Simulation summary

r2SCAN meta-GGA run on Ba3Sb2 (P-3m1) finished: ρ = 4.848 g/cc, average nearest-neighbor distance ⟨dNN⟩ = 3.537 Å, a = 5.914 Å, c-axis lattice parameter = 7.412 Å, ⟨dNN⟩ (Sb site, 8-fold coordination) = 3.643 Å
r2SCAN meta-GGA run on orthorhombic Cd₂PbZnSTe₃ (Amm2) finished: ρ = 6.236 g/cc, average nearest-neighbor distance ⟨dNN⟩ = 2.722 Å, a = 4.373 Å, length of lattice vector b = 10.45 Å, c-axis lattice parameter = 10.63 Å, ⟨dNN⟩ (Pb site, 4-fold coordination) = 3.039 Å
DFT (PBEsol) run on Co2Cu5Ni (P2/m) finished: ρ = 9.379 g/cc, average nearest-neighbor distance ⟨dNN⟩ = 2.475 Å, a = 4.294 Å, length of lattice vector b = 2.478 Å, c-axis lattice parameter = 8.350 Å, angle β between the conventional lattice vectors a and c = 99.97 degrees
DFT (PBEsol) run on Mn3FeNi2Al6 (Cmmm) finished: ρ = 5.726 g/cc, average nearest-neighbor distance ⟨dNN⟩ = 2.475 Å, a = 3.962 Å, length of lattice vector b = 11.90 Å, c-axis lattice parameter = 6.151 Å, mean nearest-neighbour (NN) distance of iron for a coordination number of 8 = 2.453 Å